DFT results

SiI3OCH(CH2N(CH3)2)(CH3) adsorbed on Ni/Si-terminated NiSi(111) by rev-vdW-DF2 => change in zero-point energy upon adsorption 0.05 eV, Bader charge on the adsorbate (net) -0.14 e, Δφ on adsorption at 1.54 nm² per adsorbate -0.59 eV, highest adsorbate normal-mode frequency (harmonic approximation) 3055 cm⁻¹
cod adsorbed on Cu(111), cod: 1,5-cyclooctadiene by rev-vdW-DF2 => change in zero-point energy upon adsorption -0.02 eV, Bader charge on the adsorbate (net) 0.01 e, Δφ on adsorption at 0.9 nm² per adsorbate -0.91 eV, highest adsorbate normal-mode frequency (harmonic approximation) 3013 cm⁻¹
CH₃C(CH₃)NH on Si-terminated h-MoSi₂(101̄1) by rev-vdW-DF2 => change in zero-point energy upon adsorption 0.06 eV, Bader charge on the adsorbate (net) -1.26 e, Δφ on adsorption at 1.07 nm² per adsorbate -0.63 eV, highest adsorbate normal-mode frequency (harmonic approximation) 3316 cm⁻¹
CH₂CHCHCCH₂ adsorbed on the Mo (111) facet by rev-vdW-DF2 => change in zero-point energy upon adsorption -0.07 eV, Bader charge on the adsorbate (net) -1.43 e, Δφ on adsorption at 1.2 nm² per adsorbate -0.36 eV, highest adsorbate normal-mode frequency (harmonic approximation) 3056 cm⁻¹
CpH adsorbed on Al/Ni-terminated NiAl(110) by rev-vdW-DF2 => change in zero-point energy upon adsorption 0.01 eV, Bader charge on the adsorbate (net) -0.63 e, Δφ on adsorption at 0.94 nm² per adsorbate -0.93 eV, highest adsorbate normal-mode frequency (harmonic approximation) 3074 cm⁻¹
SiHF₃ adsorbed on the Ru (0001) facet by rev-vdW-DF2 => change in zero-point energy upon adsorption 0.01 eV, Bader charge on the adsorbate (net) -0.07 e, Δφ on adsorption at 1.02 nm² per adsorbate 0.02 eV, highest adsorbate normal-mode frequency (harmonic approximation) 2272 cm⁻¹
CO(ads) on the mixed Si–Ti termination of C54-TiSi₂(131) (unit cell edges a < b < c) by rev-vdW-DF2 => change in zero-point energy upon adsorption 0.06 eV, Bader charge on the adsorbate (net) -1.08 e, Δφ on adsorption at 1.11 nm² per adsorbate 0.31 eV, highest adsorbate normal-mode frequency (harmonic approximation) 1388 cm⁻¹
AlHCl2 adsorbed on Ir(111) by rev-vdW-DF2 (remark: a bond is so stretched that an adsorbate may be little more than its pieces) => change in zero-point energy upon adsorption 0.04 eV, Bader charge on the adsorbate (net) 0.65 e, Δφ on adsorption at 1.03 nm² per adsorbate 0.18 eV, highest adsorbate normal-mode frequency (harmonic approximation) 2000 cm⁻¹
CO/RhAl(110) with mixed Al/Rh termination by rev-vdW-DF2 => change in zero-point energy upon adsorption 0.07 eV, Bader charge on the adsorbate (net) -0.19 e, Δφ on adsorption at 1.01 nm² per adsorbate 0.11 eV, highest adsorbate normal-mode frequency (harmonic approximation) 1995 cm⁻¹
CH3C(CH3)NCCH adsorbed on Co/Si-terminated CoSi(100) by rev-vdW-DF2 => change in zero-point energy upon adsorption 0.08 eV, Bader charge on the adsorbate (net) -1.72 e, Δφ on adsorption at 1.17 nm² per adsorbate -1.05 eV, highest adsorbate normal-mode frequency (harmonic approximation) 3032 cm⁻¹
N₂O adsorbed on the Rh (111) facet by rev-vdW-DF2 => change in zero-point energy upon adsorption -0.01 eV, Bader charge on the adsorbate (net) -0.63 e, Δφ on adsorption at 1.01 nm² per adsorbate 0.37 eV, highest adsorbate normal-mode frequency (harmonic approximation) 1455 cm⁻¹